MnCo3Ga4 (P4/mmm) by r²SCAN → calculated band gap 0.00 eV